Simulation summary

Compound & Symmetry & Case & Method & Remark & Magnetic moment [μB per atom] & observed \\
\hline
Fe$_{6}$Si & R$\bar{3}$m & - & OFR2 & - & 1.78 & - \\
SrFe$_{2}$O$_{6}$ & P6$_{3}$/mcm & - & N12 & not the ground state & 0.67 & - \\
SrRuTeO$_{6}$ & P312 & -2.25% biaxial strain in the (0001) plane & SCAN & - & 0.22 & - \\
NpH$_{3}$ (neptunium trihydride) & P$\bar{3}$m1 & +2.4% biaxial strain in the (0001) plane & GAM & - & 0.00 & - \\
VCo$_{2}$ & Immm & on the lattice of VPt2 & r²SCAN & doubtful & 0.55 & - \\
Nb$_{2}$FeNi$_{9}$ & P4/mmm & - & r2SCAN+rVV10 & - & 0.40 & - \\
Mg$_{6}$MnAs$_{2}$ & P$\bar{6}$2m & +1.5% uniaxial strain along [0001], other dimensions held & HSE06 & - & 0.47 & - \\
Fe$_{2}$Ni$_{9}$Pb & P4/mmm & on the lattice of Fe2Ni9Ge & BEEF-vdW & - & 0.84 & - \\
Co3N & P6322 & spins alternating (0001) planes & r²SCAN & - & 0.00 & - \\
Fe$_{2}$PdNi$_{5}$ & Pbam & -0.5% biaxial strain in the (001) plane & PBEsol & - & 1.18 & - \\
Ti3Cr5 & Im-3m & on the lattice of V3Cr5 & MN15-L & doubtful & 0.65 & - \\
Co$_{2}$B (dicobalt boride) & I4/mcm & - & PBEsol & - & 0.60 & saturation moment per atom = 0.507 μB (Al2Cu type, bulk magnetic measurements) \\
CoNiAl & P3m1 & - & LDA & - & 0.53 & - \\
MgBeMn$_{2}$Te$_{4}$ & Cm & +3% uniaxial strain along [010] & HSE06 & - & 0.00 & - \\
CrCo$_{2}$Te$_{4}$ & C2/m & - & r²SCAN & - & 0.61 & - \\
Eu2YAl6Ge6 & P-31m & - & PBEsol & - & 0.93 & - \\